First-principles data

formula  case  theory  remark  transition-state energy (relative to the free gas and the empty glass) [eV]  activation barrier (from the molecule's lowest state beside the bond) [eV]
amorphous SiO2 of ordinary density, built by bond switching  reaction Si-O + HBr → Si-Br + H-O of one molecule with one Si-O bond, mean over 3 typical bonds  r2SCAN+rVV10  barely checked against measurements; the glass is a bond-switching model; probably about 0.2 eV too low, to judge by coupled cluster on molecules; at some sites the attacked bond doesn't fully break; at some sites a higher saddle may lie on the way  1.97  1.46
borophosphosilicate glass with a 3:2:14 molar ratio of boron to phosphorus to silicon (model composition Si$_{28}$B$_{6}$P$_{4}$O$_{75}$)  reaction B-O + HBr → B-Br + H-O of one molecule with one B-O bond, attack on B in one BO3 unit, breaking a representative 1.35 Å bond to the O that bridges 1 B and 1 Si at 142°  rev-vdW-DF2 on r2SCAN+rVV10 geometries  barely checked against measurements; the glass is a bond-switching model; probably about 0.2 eV too low, to judge by coupled cluster on molecules; the highest of 2 saddles  1.54  1.54